TaLaO4 in C2/c
functional: HSE06
calculated least direct gap: 5.83 eV

NiPbO3 in R3c
functional: r2SCAN+U
calculated least direct gap: 0.52 eV

Zn2Mg4As2Te3 in R-3m
functional: HSE06
calculated least direct gap: 1.69 eV

IrPS in P2_13
functional: HSE06
calculated least direct gap: 3.21 eV
calculated band gap with spin-orbit coupling: 2.62 eV
density: 9.46 g/cm³
energy above competing phases: 13 meV/atom
expt.: IrPS (pyrite type): density = 9.4 g/cm³ (298 K, X-ray density)

delafossite AlAuO2 in R-3m
functional: r2SCAN
calculated least direct gap: 2.25 eV

LiCu3Ti2O6 in C2/m
functional: HSE06
calculated least direct gap: 2.54 eV

Al5Ga4In3As12 in I-4
functional: HSE06
calculated least direct gap: 1.65 eV
calculated band gap with spin-orbit coupling: 1.53 eV

Sn4Sc4Ag5Li7O20 in C2/m
functional: HSE06
calculated least direct gap: 3.34 eV

NaSiBO4 in Pca2_1
functional: HSE06
calculated least direct gap: 7.53 eV

ordered Sn0.5Si0.5Se2 in I-4
functional: HSE06
calculated least direct gap: 2.49 eV
calculated band gap with spin-orbit coupling: 2.37 eV

V3Ca3Sr2O13 in P6_3/m
functional: r2SCAN+U
calculated least direct gap: 2.09 eV

ordered Mg0.25Cd0.25Zn0.5S in I-42m
functional: r2SCAN
calculated least direct gap: 2.62 eV

RbSbF6 in R-3
functional: HSE06
calculated least direct gap: 7.76 eV

MoTaNaO6 in C2/c
functional: HSE06
calculated least direct gap: 3.51 eV
calculated band gap with spin-orbit coupling: 3.49 eV
density: 5.12 g/cm³
energy above competing phases: 19 meV/atom

YLuCs2Si2S8 in C2
functional: HSE06
calculated least direct gap: 3.59 eV

ZnRbP in P6_3/mmc
functional: HSE06
calculated least direct gap: 1.50 eV
calculated band gap with spin-orbit coupling: 1.48 eV